First-principles data

Formula, Symmetry, Case, Theory, Remark, Result
orthorhombic Al3In4As4Sb3, "Imm2, no. 44", "neutral As vacancy defect (site 3 of 4), 28-atom cell", HSE06, "doubtful: a missing or small moment may come from starting with too little spin, or none", calculated largest E_g near the Fermi energy 0.206 eV; calculated energy separation between the highest filled and lowest empty states 0.000 eV; total magnetization of the cell 0.000 μB; largest local spin magnetic moment μ_spin 0.000 μB
tetragonal Pd9VNb2, "P4/mmm, no. 123", "Mo atom occupying a Nb lattice site, 1 in 4", r²SCAN, "doubtful: the average over energy may be far from the value at the Fermi level itself, and can even change the other way", electronic DOS in a window of about ±0.4 eV centered on the Fermi energy 0.580 states/eV per atom; electron spin polarization in an energy window around E_F 56.77 %
Sn4Au, -, "thin film exposing the (001) face, about 10 Å thick", optB86b-vdW, -, workfunction 4.49 eV
tetragonal Ni3Pt2Fe3Mn2, "P4mm, no. 99", "(110) surface, 3.7 Å film", r2SCAN+rVV10, not the ground state; doubtful: it includes the strain energy of another functional's geometry, γ_surf 2.27 J/m^2
cubic Pt2Sc2Se7, "Fd-3m, no. 227", -, PET-OMat-S (machine-learned potential), -, arithmetic mean of the Voigt and Reuss shear moduli 33.67 GPa; Young's modulus (Voigt–Reuss–Hill average) 89.36 GPa; single-crystal elastic constant C11 134.9 GPa; single-crystal elastic constant C12 61.70 GPa; single-crystal elastic constant C44 31.83 GPa; Γ-point frequency of the computational cell's topmost phonon branch 250.7 cm^-1
hexagonal GaIn2Mg6, "P-62m, no. 189", -, LDA, doubtful: it includes the strain energy of another functional's geometry, heat of formation -0.11 eV/atom
trigonal NbTi4HfN6, "P3m1, no. 156", "neutral N vacancy defect (site 5 of 6), 48-atom cell", PBEsol, -, electronic DOS in a window of about ±0.4 eV centered on the Fermi energy 0.402 states/eV per atom
tetragonal Al4Ni2RhRu, "P4/mmm, no. 123", "Ag atom occupying a Ru lattice site, 1 in 4", PBEsol, -, substitution energy 1.60 eV